DFT results

| Formula | Symmetry | Case | Method | Result |
|---|---|---|---|---|
| triclinic Lu2AsO4(N3) | P-1, no. 2 | - | r2SCAN+rVV10 | static dielectric constant κ 9.8 |
| monoclinic Zn14As2S17 | Cm, no. 8 | - | DFT (r2SCAN) | ρ_calc 3.94 g/cm³; decomposition energy (negative if stable) 35 meV per atom; cohesive energy Ec 3.14 eV atom⁻¹ |
| tetragonal PtCu4Al2 | I4/mmm, no. 139 | - | DFT (r2SCAN) | net magnetic moment μ 0.00 μ_B/atom |
| trigonal KNa2S | P-3m1, no. 164 | compare: mixture | BEEF-vdW against the same mixture | reaction energy for formation from competing phases with the BEEF-vdW functional 77 meV per atom |